The etch step *GaBr + HBr(g) → *GaBr-Br + H (on 1 P), where Br is shared with Ga (HBr splitting its H-Br bond; once the site has reacted with 1 HBr) on clean (110) surface of GaP (surface area of 1.25 nm² per cell) was studied in ωB97M-V//r2SCAN+rVV10 (remark: not checked against measurements; the product is barely a minimum), where its reaction energy (from the separated reactants to the product) equals -0.75 eV.